We ran TASK on O_i at the SiO2/Al0.25Ga0.75N interface for both polarities of Al0.25Ga0.75N (2.4 Å into the Al0.25Ga0.75N from interface 2, the N face, (000-1), of Al0.25Ga0.75N against SiO2, bonded to 2 Al + 2 Ga at charge +2, bonded to 2 Al + 1 Ga at charge -2) (remark: one site in one model; shallow levels aren't counted; includes a wider rearrangement of the stack; the defect moves or rebonds away from this site) and found that its most stable defect charge state with the Fermi energy at the valence-band maximum of Al0.25Ga0.75N is 2 e and its stable charge state for the Fermi level at the Al0.25Ga0.75N conduction band minimum is -2 e.